First-principles data

AgAlHg2Se4 (I-42m), (001) facet
functional: r2SCAN+rVV10
ionization potential: 5.61 eV